Simulation summary

TiNb3C2As2(11-20) surface [P3m1], 8.2 Å thin film; HSE06 hybrid DFT; electron work function 4.1 eV
Pt3Ag5 [P4/mmm], Vac_{Ag}[0] defect (site 1 of 3), 32-atom supercell, Pt-rich conditions; DFT (PBEsol); E_f 0.9 eV
Y2ScGa9 [P4/mmm], Vac_{Y}[0] defect, relative to the pure elements, supercell of 48 atoms; r2SCAN meta-GGA; E_f 3.0 eV
MgZn7S7Se [P3m1], Vac_{Zn}[0] defect (site 2 of 7), 48 atoms per supercell; r²SCAN+rVV10 (remark: doubtful: the moment doesn't fit the electron count, so bands are partly filled on this k-mesh); computed largest gap near EF 2.189 eV; computed energy of the lowest unoccupied state relative to the highest occupied state 0.000 eV
Ti3ZnAl2(101) surface [P4/mmm], 10.8 Å thin film; DFT-LDA; electron work function 3.6 eV
La5NO2S4 [P-1]; HISS; computed largest gap near EF 2.663 eV; computed energy of the lowest unoccupied state relative to the highest occupied state 2.663 eV
BaAuSn(11-20) surface [P-6m2], 7.3 Å thin film; SG4; computed band-gap energy 0.0 eV
NaBa2Sr2Ta3O12 [Fmmm]; HSE06 hybrid DFT; mass density 7.274 g cm⁻³; ⟨dNN⟩ 2.149 Å; a-axis length 8.196 Å; cell parameter along the b axis 11.52 Å; unit-cell edge length c 11.68 Å; average distance from Ba to its 12 nearest neighbors 2.917 Å
Ti2SnN [P6_3/mmc]; r²SCAN+SOC; average DOS within approximately ±0.4 eV of the Fermi level 0.631 states/eV per atom
SrMg6Au4 [P-6m2], Vac_{Mg}[0] defect (12-fold site), 33 atoms per supercell; r²SCAN+SOC; average DOS within approximately ±0.4 eV of the Fermi level 0.394 states/eV per atom
ScTiP(001) surface [P4/nmm], 14.1 Å thin film; rev-vdW-DF2 (remark: doubtful: it includes the strain energy of another functional's geometry); E_surf 1.4 J/m²
Sc2Cu10Ga13Si [Cm]; vdW-DF3-opt1; average DOS within approximately ±0.4 eV of the Fermi level 0.276 states/eV per atom
ordered MoSe1.75S0.25 [R3m], freestanding sheet, 2-layer stack; rev-vdW-DF2 (remark: doubtful); VBM depth below vacuum 5.3 eV
MnAl [Pm-3m]; HSE06 hybrid DFT; average DOS within approximately ±0.4 eV of the Fermi level 0.331 states/eV per atom; spin polarization near EF -55.70 %; largest on-site spin moment 3.915 μ_B [experimental value: MnAl (τ, P4/mmm): ordered moment 1.94 μB (for Mn)]
SrLa2Ag2Al7 [C2/m], In substituting for Ag, 1 in 6; DFT (PBEsol); average DOS within approximately ±0.4 eV of the Fermi level 0.403 states/eV per atom
Cd2ZnSSe2 [P3m1], Hg_{Zn} defect, substituted fraction x = 1/4; DFT (PBEsol); substitution energy 0.9 eV
TiV2Ir(110) surface [F-43m], 4.3 Å thin film; DFT (PBEsol); E_surf 2.7 J/m²
Sc3Ga4Ge2(10-10) surface [P-62m], 17.8 Å thin film; r²SCAN+SOC; average DOS within approximately ±0.2 eV of the Fermi level 0.500 states/eV per atom
TiSi2NbC4 [P3m1], Vac_{Ti}[0] defect, relative to the pure elements, supercell of 32 atoms; MS0 (remark: doubtful: it includes the strain energy of another functional's geometry); E_f 6.1 eV
NbRu2Cu [P4/mmm], Cu_{Nb}[0] defect, 32 atoms per supercell; r2SCAN meta-GGA; average DOS within approximately ±0.4 eV of the Fermi level 0.958 states/eV per atom
Cr2WMoN4(11-20) surface [P-6m2], 7.0 Å thin film; DFT (PBEsol) (remark: doubtful); E_surf 2.6 J/m²
V2Cr3 [I4/mmm], neutral V-on-Cr antisite (14-fold site), 25-atom cell, V-rich; r2SCAN meta-GGA; E_f 0.0 eV
ordered ZnS0.5Se0.5 [P1], Cd_{Zn} defect (site 3 of 8), substituted fraction x = 1/16; r2SCAN meta-GGA (remark: doubtful: two programs disagree under PBEsol); change in cell volume per atom 1.629 %
TiCo3(10-10) surface [P6_3/mmc], 10.9 Å thin film; r²SCAN+rVV10 (remark: doubtful); magnetic moment per atom 0.8 μB/atom